Calculated properties

MACE-MPA-0 (machine-learned potential) run on Ta2Si (ditantalum silicide) (I4/mcm), +1% (100) biaxial strain (remark: without LO-TO splitting) finished: top optical phonon = 369 cm⁻¹
r2SCAN+D3(BJ) run on InGa2Al3P6 (P31m) finished: lowest optical phonon at the zone centre (negative if imaginary) = 87.81 cm⁻¹